| Compound | Case | Functional | Remark | ΔBE(Zr 3d5/2) vs. the substrate peak [eV] | Zr 3d5/2 CLS in the initial-state approximation, relative to the substrate peak [eV] | Core-hole screening contribution to the Zr 3d5/2 BE shift relative to the substrate signal [eV] |
|---|---|---|---|---|---|---|
| hydroxylated monoclinic ZrO2(001), with 7.5 bridging OH per nm² | Zr atom (in C6H18N3Zr; bonded to 3 N, and to 3 O of the surface) of the adsorbed product of the step O-H* + Zr(NMe2)4 → O-Zr(NMe2)3* + HNMe2, coverage 0.93 per nm² | r²SCAN ΔSCF on r²SCAN+rVV10 geometries | its lab check passed, but had no case like this; the product may have lower forms; less sure for a transition metal in a compound | -0.98 | -0.98 | 0.00 |